Calculated properties

According to GGA-PBEsol, a Ge_Ga center (site 1 of 3) in InGa₃O₆ (R3, rhombohedral) (1/12 substitution) has an energy of substitution of 1.87 eV.

At the LDA level, a Cd_Li center (site 2 of 3) in monoclinic Li₂MnO₃ (1/12 substitution) shows an energy of substitution of 4.08 eV.